First-principles data

- TaW<sub>4</sub>Mo in P2<sub>1</sub>/m: EAM (force field) K<sub>0</sub> 276 GPa
- TiNb3 in Fm-3m, Sc substituting for Ti, 1 in 8: PET-OMat-S (machine-learned potential) substitution energy 0.57 eV
- TiPdPb in F-43m, gallium replacing lead, on 1 of 8 sublattice sites: DD-r2SCANH (remark: doubtful) theoretical max. energy gap near E<sub>F</sub> 0.468 eV, M<sub>tot</sub> per cell 0.250 μB, max. atomic spin moment m<sub>s</sub> 0.072 μB
- HfMoO4 in I41/amd: BLYP max. atomic spin moment m<sub>s</sub> 1.727 μB
- Zr4BTe4 in C2/m: DFT (r2SCAN) electronic DOS in a window of about ±0.2 eV centered on the Fermi energy 0.313 states/eV per atom
- Cd2Hg2S3Se in Pm: Stillinger-Weber (force field) K<sub>0</sub> 61 GPa
- Heusler NbNi<sub>2</sub>Ga: DFT (r2SCAN) electronic DOS in a window of about ±0.2 eV centered on the Fermi energy 0.567 states/eV per atom, average v<sub>F</sub> 3.550 10⁵ m/s
- Ag<sub>2</sub>CdSnSSe<sub>3</sub> in Cm, iron replacing tin, on 1 of 4 sublattice sites: PBEsol+U (remark: doubtful: the moment doesn't fit the electron count, so bands are partly filled on this k-mesh) M<sub>tot</sub> per cell 4.139 μB, max. atomic spin moment m<sub>s</sub> 3.870 μB
- Sc<sub>5</sub>Pd<sub>4</sub>Au in P4/mmm: DFT (LDA) electronic DOS in a window of about ±0.2 eV centered on the Fermi energy 0.735 states/eV per atom
- TiNbRu<sub>3</sub>Al(010) in Amm2, 6.4-Å-thick slab: DFT (r2SCAN) theoretical E<sub>gap</sub> 0.00 eV
- CuAlSe<sub>2</sub> (copper aluminium diselenide) in P4<sub>2</sub>/m, cadmium replacing copper, on 1 of 8 sublattice sites: hybrid DFT (HSE06) substitution energy 0.84 eV
- ordered Cd<sub>0.2</sub>Zn<sub>0.8</sub>Te in Cm, neutral vacant zinc site (site 4 of 4), vs. pure elements, 30 atoms/cell: DFT (PBEsol) defect formation energy 2.23 eV
- Cs<sub>2</sub>NaLaBr<sub>4</sub>Cl<sub>2</sub> in I4/mmm: DFT (PBEsol) crystallographic density D<sub>x</sub> 3.775 g/cc, ⟨d<sub>NN</sub>⟩ 3.021 Å, unit-cell parameter a 8.151 Å, c 10.84 Å, mean interatomic distance between chlorine and its 2 nearest neighbouring atoms 2.709 Å, mean interatomic distance between bromine and its 2 nearest neighbouring atoms 2.882 Å
- VCu2, (101) film, about 10 Å thick ({331} on the underlying cubic axes), with Ag for the outermost Cu: DFT (r2SCAN) net magnetization 0.25 μ_B/atom
- Ba<sub>2</sub>Pd<sub>4</sub>As<sub>3</sub>Bi in C222, copper replacing palladium (site 2 of 3), on 1 of 12 sublattice sites: DFT (PBEsol) electronic DOS in a window of about ±0.4 eV centered on the Fermi energy 0.512 states/eV per atom
- Rb<sub>2</sub>Ga<sub>2</sub>As<sub>2</sub>O in C2/m: DFT (PBEsol) modulus of rigidity (Hill average) 21.79 GPa, Young's modulus E in the Hill approximation 53.42 GPa, frequency of the highest optical mode at Γ in the computed cell 613.8 cm⁻¹, VRH Poisson's ratio 0.226, polycrystalline P-wave velocity 3.615 km/s, polycrystalline transverse sound velocity 2.152 km/s
- Ca<sub>2</sub>Cu<sub>3</sub>Ga(10-10) in P6<sub>3</sub>/mmc, 9.2-Å-thick slab: DFT (PBEsol) surface energy per unit area 0.84 J m⁻²
- Y<sub>2</sub>NiP in Amm2: DFT (PBEsol) K<sub>0</sub> 95 GPa
- MgCd<sub>2</sub>SSe<sub>2</sub>(010) in Cmc2<sub>1</sub>, 7.3-Å-thick slab: MACE-MPA-0 (machine-learned potential) surface energy per unit area 0.31 J m⁻²
- CsCl-type ruthenium aluminide, antimony replacing ruthenium, on 1 of 16 sublattice sites: DFT (r2SCAN) unit-cell parameter a 3.003 Å, average distance from the dopant site to its 8 nearest neighbors 2.784 Å, atomic volume change ΔΩ/Ω<sub>0</sub> 2.131 %
- LuPdAl in P31m, nickel replacing palladium (6-fold site), on 1 of 9 sublattice sites: r2SCAN+rVV10 substitution energy 0.66 eV
- Y<sub>6</sub>ZnSe<sub>5</sub> in C2/m: DFT (LDA) (remark: doubtful: it includes the strain energy of another functional's geometry) formation enthalpy -1.67 eV/atom
- Ruddlesden–Popper Sr3Ti2O7 in I4/mmm, In substituting for Ti, 1 in 8: DFT (r2SCAN) unit-cell parameter a 3.936 Å, c 20.43 Å, average distance from the dopant site to its 6 nearest neighbors 2.093 Å, atomic volume change ΔΩ/Ω<sub>0</sub> 2.171 %
- Mg<sub>5</sub>MnS<sub>6</sub> in C2/m, selenium replacing sulfur (site 1 of 2), 4.17% Se doping: DFT (r2SCAN) M<sub>tot</sub> per cell 20 μB, max. atomic spin moment m<sub>s</sub> 4.508 μB